Tl5CrBr8 (Cmmm) by r2SCAN+U+rVV10 => hole mass (along a) 0.87 m_e, hole mass (along b) 1.1 m_e, hole mass (along c) 2.7 m_e
tetragonal Ce1 Rb1 Se4 (P4/nbm) by r2SCAN+rVV10 => hole mass (in the ab plane) 3.5 m_e
Na4LiVCl8 (Cmmm) by r2SCAN+U => hole mass (along b) 6.6 m_e, hole mass (along a) 11 m_e, hole mass (along c) 16 m_e
triclinic C28H34N4O2 (P-1) by r2SCAN+rVV10 => hole mass (at 5° from [01−1]) 2.7 m_e, hole mass (at 28° from the normal to the bc plane) 6.7 m_e, hole mass (at 10° from [1−1−1]) 15 m_e